Task: estimate the GGA-PBEsol result for In₂MnZr₂S₆ [C2/m] (remark: not the ground state).
Answer: volume per atom 22.5 A^3/atom

Task: estimate the r²SCAN result for a Si_Sn× center in SnSi₁₀C [Pm] (72 atoms/cell).
Answer: computed gap between the highest occupied and lowest unoccupied levels 0.000 eV